1. zinc-blende silicon carbide, C-site Cr (CrC), charge state +1, 3 unpaired electrons, off-site Cr resembling a vacancy-interstitial pair, free-carrier scattering neglected: PBEsol (partly with r²SCAN force constants) + T-matrix and Boltzmann transport (remark: the same calculation in r2SCAN missed its lab check on dopants that give free carriers; the defect's scattering is probably a little low; leaves out scattering by the defect's spin or reorientation; may not be converged in the phonon mesh) defect concentration for a 10% reduction in lattice thermal conductivity at 300 K 2.3e+18 cm^-3, defect concentration for a 50% reduction in lattice thermal conductivity at 300 K 3e+19 cm^-3